DFT results

Formula, Space group, Functional, Surface oxygen vacancy formation energy [eV]
Y2MoO5, "Pnma, orthorhombic", r2SCAN+U, 4.38
double perovskite Ba2MnWO6, "Fm-3m, cubic", r2SCAN+U, 4.54